Computed values

According to r2SCAN, Ba₂YAmO₆ in Fm3̄m, No. 225 has an energy of formation of -3.19 eV/atom.
At the r2SCAN+rVV10 level, NaTl₂PS₄ in I4̄2m, No. 121 shows an energy of formation of -0.67 eV/atom.
According to r2SCAN, Sr₁₆Ru₁₅O₄₈ in P1̄, No. 2 has an energy of formation of -2.05 eV/atom.
At the r2SCAN level, Sr₂Pd₄In₃Sb in P4̄m2, No. 115 shows an energy of formation of -0.71 eV/atom.
At the r2SCAN+rVV10 level, Y₇SbP₅ in Cmcm, No. 63 shows an energy of formation of -1.70 eV/atom.
According to r2SCAN, Mg6InSn12 in R-3 has an energy of formation of 0.08 eV/atom.
At the r2SCAN level, ZrCoRuAl in F4̄3m, No. 216 shows an energy of formation of -0.62 eV/atom.
According to r2SCAN, MgHgSnS₄ in Imma, No. 74 has an energy of formation of -0.76 eV/atom.
At the r2SCAN level, Ra₂InSbO₆ in Fm3̄m, No. 225 shows an energy of formation of -2.32 eV/atom.
According to r2SCAN+rVV10, YbMg₂Sb₂ in P3̄m1, No. 164 has an energy of formation of -0.84 eV/atom.
At the r2SCAN+rVV10 level, Ba2Ag3Sb5 in C2/c shows an energy of formation of -0.48 eV/atom.
According to r2SCAN+rVV10, BaPbMnSe3 in Cmcm has an energy of formation of -1.30 eV/atom.
At the r2SCAN+U level, MnAsO₄ in Pnc2, No. 30 shows an energy of formation of -1.60 eV/atom.
At the r2SCAN level, Ba₃Rh₂Zn₄ in C2/m, No. 12 shows an energy of formation of -0.28 eV/atom.
At the r2SCAN+rVV10 level, Cs₂SnNb₆Cl₁₈ in R3̄, No. 148 shows an energy of formation of -1.72 eV/atom.
At the r2SCAN level, Sr₃In₃Sn₂ in Cmcm, No. 63 shows an energy of formation of -0.58 eV/atom.